{"compound": "gaseous Pt(NH2)F5", "method": "ωB97M-V//ωB97X-D3(BJ)", "remark": "the singlet is spin-contaminated, so the true gap may be twice this; strong spin-orbit coupling is left out", "energy of the singlet relative to the triplet [kJ/mol]": 3.3}